Computed values

The reaction Hf(NMe2)4 → Hf(NMe2)3* + NMe2* (dissociative adsorption) on bare wurtzite ZnO(10-10) (1.34 nm² cell) was studied in rev-vdW-DF2//r²SCAN+rVV10 (remark: r2SCAN+rVV10 missed its lab check on barriers; a higher saddle may lie on the way; crowded by its periodic images; the saddle covers only a later part of the step; the saddle covers only part of the step), where its reverse activation energy equals 0.13 eV.
A Si dangling bond (backed by three Si, a centre of the Pb family) near the interface of structural model 3 of the Si(001)/SiO2 interface (0.9 Å into the Si from interface 1, total charge 0, reaction: Si-H + HF → Si-F + H2) was studied in r²SCAN+rVV10 (remark: one path at one site in one model; the products have a lower arrangement; not checked against measurements), where its reverse activation energy equals 1.95 eV and its reaction energy equals -0.41 eV.
Within RPBE//r²SCAN+rVV10, the etch step *HfBr + HBr(g) → *HfBr-Br + H (on 1 O), where Br is shared with Hf (HBr splitting its H-Br bond; once the site has reacted with 1 HBr) on unmodified (-111) face of monoclinic-phase HfO2 (simulation cell with a 1.31 nm² cross-section parallel to the surface) (remark: not checked against measurements; the product isn't quite the equation's; the saddle may be that of another motion) is found to have a reverse activation energy from an intermediate of 0.55 eV.
Within RPBE//r²SCAN+rVV10, the etch step (*Ge)GeBr3 + HCl(g) → *GeH + GeBr3Cl(g) (HCl breaking the last Ge-Ge back bond; once the site has reacted with 2 Br2) on Ge(100)-(2×1), with one Br on each dimer atom (1.28 nm² cell) (remark: r2SCAN+rVV10 missed its lab check on barriers; a barrierless path may exist; a higher saddle may lie on the way; includes the strain of a crowded layer; may include the relief of strain in an etched pit; other bonds change too; the saddle covers only a later part of the step; the saddle covers only part of the step) is found to have a transition-state energy relative to the adsorbed products of 2.76 eV.